DFT results

compound & symmetry & system & theory & remark & result \\
\hline
HgCd5S4Se2 & P3m1 & neutral Cd-site vacancy (site 4 of 5), simulation box of 36 atoms & r2SCAN+D4 & doubtful: the moment doesn't fit the electron count, so bands are partly filled on this k-mesh & total spin moment per cell 1.556 μB; maximum local spin moment 0.258 μB \\
NbW2Mo intermetallic & Fm-3m & - & SOGGA & - & D(E) averaged from about 0.2 eV below to about 0.2 eV above EF 0.390 states/eV per atom; mean carrier speed at the Fermi energy 7.796 10⁵ m/s \\